DFT results

When LiGeAs (R-3m) is calculated with a learned potential, on a structure that the potential relaxed and DFT didn't, the volume of the MLFF-optimized structure without DFT optimization is 18.62 Å3/atom, the MLIP formation energy (MLIP-relaxed structure, no DFT relaxation) is -0.288 eV/atom and the MLP-predicted formation energy with respect to competing phases for a structure relaxed by the MLP only, without DFT is 108 meV per atom.
We ran a learned potential, on a structure that the potential relaxed and DFT didn't on Mg3Pt5Be (P-62m) and found that its volume of the MLFF-optimized structure without DFT optimization is 14.46 Å3/atom, its MLIP formation energy (MLIP-relaxed structure, no DFT relaxation) is -0.703 eV/atom and its MLP-predicted formation energy with respect to competing phases for a structure relaxed by the MLP only, without DFT is 52 meV per atom.
We ran a learned potential, on a structure that the potential relaxed and DFT didn't on magnesium chloride fluoride (MgClF) (P4/nmm) and found that its volume of the MLFF-optimized structure without DFT optimization is 14.91 Å3/atom, its MLIP formation energy (MLIP-relaxed structure, no DFT relaxation) is -2.873 eV/atom and its MLP-predicted formation energy with respect to competing phases for a structure relaxed by the MLP only, without DFT is 183 meV per atom.
We ran a learned potential, on a structure that the potential relaxed and DFT didn't on VNiIr (Ama2) and found that its volume of the MLFF-optimized structure without DFT optimization is 12.60 Å3/atom, its MLIP formation energy (MLIP-relaxed structure, no DFT relaxation) is -0.342 eV/atom and its MLP-predicted formation energy with respect to competing phases for a structure relaxed by the MLP only, without DFT is 66 meV per atom.
When LiSi2N3 (Cc) is calculated with a learned potential, on a structure that the potential relaxed and DFT didn't, the volume of the MLFF-optimized structure without DFT optimization is 9.39 Å3/atom, the MLIP formation energy (MLIP-relaxed structure, no DFT relaxation) is -1.209 eV/atom and the MLP-predicted formation energy with respect to competing phases for a structure relaxed by the MLP only, without DFT is 89 meV per atom.
We ran a learned potential, on a structure that the potential relaxed and DFT didn't on LiReN2 (P6_3/mmc) and found that its volume of the MLFF-optimized structure without DFT optimization is 9.09 Å3/atom, its MLIP formation energy (MLIP-relaxed structure, no DFT relaxation) is -0.483 eV/atom and its MLP-predicted formation energy with respect to competing phases for a structure relaxed by the MLP only, without DFT is -137 meV per atom.
We ran a learned potential, on a structure that the potential relaxed and DFT didn't on HoSc3Se (Pbcm) and found that its volume of the MLFF-optimized structure without DFT optimization is 24.53 Å3/atom, its MLIP formation energy (MLIP-relaxed structure, no DFT relaxation) is -0.760 eV/atom and its MLP-predicted formation energy with respect to competing phases for a structure relaxed by the MLP only, without DFT is 46 meV per atom.
We ran a learned potential, on a structure that the potential relaxed and DFT didn't on Hf3SiB5 (P-3m1) and found that its volume of the MLFF-optimized structure without DFT optimization is 11.12 Å3/atom, its MLIP formation energy (MLIP-relaxed structure, no DFT relaxation) is -0.895 eV/atom and its MLP-predicted formation energy with respect to competing phases for a structure relaxed by the MLP only, without DFT is 98 meV per atom.